Computed values

At the DFT (r2SCAN) level, orthorhombic Hf3GeN [Cmcm] shows a bulk modulus of 181 GPa.
According to r2SCAN+rVV10, rhombohedral LiGa3SnP4 [R3m] has a bulk modulus of 60 GPa.
At the r2SCAN+rVV10 level, monoclinic CsIn3Te4 [C2/c] shows a bulk modulus of 15 GPa.
At the DFT-PBEsol level, rhombohedral Lu5YN4 [R-3m] shows a bulk modulus of 109 GPa.
At the r2SCAN+rVV10 level, PbPoO3 [Cc] shows a bulk modulus of 62 GPa.
According to DFT-PBEsol, rhombohedral La3Mg2N4 [R-3m] has a bulk modulus of 124 GPa.
According to DFT (r2SCAN), cubic La3Sc2Al3O12 [Ia-3d] has a bulk modulus of 158 GPa.
According to r2SCAN+U, LuTiO3 perovskite has a bulk modulus of 189 GPa.
According to DFT (r2SCAN), wurtzite-stannite Cu2CdSiS4 has a bulk modulus of 80 GPa.
At the r2SCAN+rVV10 level, tetragonal K3Tc4O12 [P4/mmm] shows a bulk modulus of 214 GPa.
At the DFT (r2SCAN) level, monoclinic MgHf2CoNi2Sb3 [Cm] shows a bulk modulus of 126 GPa.
According to r2SCAN+U, cubic Cs2RbFeF6 [Fm-3m] has a bulk modulus of 38 GPa.
At the DFT (r2SCAN) level, tetragonal CuMnS2 [I-42d] shows a bulk modulus of 74 GPa.
At the r2SCAN+rVV10 level, rhombohedral CsYO2 [R-3m] shows a bulk modulus of 90 GPa.
According to DFT (r2SCAN), Co2Pt3 [I4/mmm] has a bulk modulus of 237 GPa.
At the r2SCAN+U level, tetragonal IrVO4 [I41md] shows a bulk modulus of 276 GPa.
At the r2SCAN+rVV10 level, tetragonal YAsO3 [P41212] shows a bulk modulus of 94 GPa.
According to DFT (r2SCAN), PtSi2P2 [C2/c] has a bulk modulus of 135 GPa.
According to r2SCAN+rVV10, orthorhombic Tl5SrTiNbSe8 [P21212] has a bulk modulus of 28 GPa.
At the DFT (r2SCAN) level, Ca3Y2Cu5O10 [P4/mmm] shows a bulk modulus of 138 GPa.
At the DFT (LDA) level, PbAs [P63/mmc] shows a bulk modulus of 64 GPa.
At the DFT (r2SCAN) level, rhombohedral Mg2Pt3O8 [R3m] shows a bulk modulus of 118 GPa.
According to r2SCAN+rVV10, rhombohedral K3Cu3P2 [R-3m] has a bulk modulus of 33 GPa.
According to DFT (r2SCAN), MgTe [Fm-3m] has a bulk modulus of 50 GPa.
According to DFT (r2SCAN), cubic ScTe [Fm-3m] has a bulk modulus of 68 GPa.
According to DFT (r2SCAN), rhombohedral PdBe4B [R3m] has a bulk modulus of 176 GPa.
At the DFT (r2SCAN) level, monoclinic GaSiO2N [C2/m] shows a bulk modulus of 229 GPa.
At the DFT (r2SCAN) level, Cs6MgTl6Ge6 [R-3] shows a bulk modulus of 8 GPa.
At the DFT (r2SCAN) level, cubic RhPtSi [F-43m] shows a bulk modulus of 233 GPa.
At the DFT (r2SCAN) level, D022-TiGa3 shows a bulk modulus of 113 GPa.
According to r2SCAN+rVV10, Pb3Te2Se [P-3m1] has a bulk modulus of 48 GPa.
According to DFT (r2SCAN), hexagonal Zr3SiC2 [P63/mmc] has a bulk modulus of 175 GPa.